| crystal | symmetry | system | functional | result |
|---|---|---|---|---|
| NbWS$_{3}$Se | Cm, #8 | - | r2SCAN+D3(BJ) | formation energy from the elements -1.0 eV atom⁻¹ |
| osmium cobalt antimonide OsCoSb$_{4}$ | P2/m, #10 | - | DFT-LDA | formation energy from the elements -0.1 eV atom⁻¹ |
| TiSiC$_{2}$ | R3m, #160 | - | DFT (PBEsol) | length of lattice vector a 3.173 Å; lattice constant c 16.00 Å |
| K2NaInP2 | C2/c | Sn substituting for In, 1 in 4 | SevenNet-0 (machine-learned potential) | substitutional energy 0.2 eV |
| ordered Si$_{0.125}$Ge$_{0.875}$ | Cm, #8 | V$_\text{Ge}^{0}$ (site 6 of 7), 32-atom host supercell, Ge-rich regime | DFT (PBE) | defect formation energy 2.2 eV |
| Mo | - | (111) film, thickness ≈ 8 Å, Nb substituted for the outermost Mo | DFT (PBEsol) | average nearest-neighbor distance 2.603 Å; geometric thickness (center to center of the outermost atoms) 6.928 Å; distance from a substituted site to the nearest host atom in the film 2.569 Å |
| GeSb$_{2}$STe$_{3}$ | - | V$_\text{Sb}^{0}$ (site 2 of 2) in a sheet, relative to the pure elements, supercell of 28 atoms | MACE-MPA-0 (machine-learned potential) | defect formation energy 1.0 eV |
| PbSi$_{2}$N$_{4}$ | R3m, #160 | - | GFN1-xTB (tight binding) | G$_{VRH}$ 113.5 GPa; E$_{Hill}$ 274.8 GPa; C$_{11}$ 328.4 GPa; C$_{12}$ 86.46 GPa; C$_{13}$ 82.71 GPa; C$_{33}$ 268.8 GPa |
| ordered Hf$_{0.5}$Zr$_{0.5}$SiO$_{4}$ | I$\bar{4}$m2, #119 | V$_\text{Si}^{0}$ (site 2 of 2), relative to the pure elements, supercell of 36 atoms | DFT (PBEsol) | defect formation energy 15.2 eV |
| CuPt-ordered GaAs$_{0.5}$Sb$_{0.5}$ | - | V$_\text{Sb}^{0}$, relative to the pure elements, supercell of 28 atoms | PET-OMAD-S (machine-learned potential) | defect formation energy 2.1 eV |
| titanium nickel germanide TiNiGe | Pnma, #62 | (010)-oriented surface, thickness t = 5.6 Å | DFT (PBE) | work function Φ 4.5 eV |
| zinc-blende ZnS | F$\bar{4}$3m, #216 | (110)-oriented surface, thickness t = 15.1 Å | PET-OMAD-S (machine-learned potential) | E$_{surf}$ 0.5 J m⁻² |
| CrCdSTe | P3m1, #156 | (11$\bar{2}$0)-oriented surface, thickness t = 7.6 Å | DFT (PBEsol) | VBM depth below vacuum 4.7 eV |
| RbAsF6 | R-3 | (11-20) surface, 11.4 Å film | PBEsol+D3(BJ) | electron affinity χ 3.8 eV |
| guanajuatite (Bi$_{2}$Se$_{3}$) | - | (001)-oriented surface, thickness t = 11.4 Å | vdW-DF2 | VBM depth below vacuum 5.7 eV |
| ordered Cd$_{0.2}$Zn$_{0.8}$Te$_{0.3}$S$_{0.3}$Se$_{0.4}$ | Pm, #6 | - | PET-OMat-S (machine-learned potential) | isotropic aggregate V$_{S}$ 2.130 km s⁻¹; θ$_{D}$ from elastic constants 241.1 K |